DFT results

Mg4CuGa intermetallic (C2/c), neutral Cu-on-Ga antisite defect (CuGa), 24-atom simulation cell by DFT (PBEsol) → density of states within about 0.4 eV of the Fermi energy 0.381 states/eV per atom
Tl2HgGeTe4 (I-42m), (100) surface, 8.3 Å film by HSE06 hybrid DFT → ionization potential 5.6 eV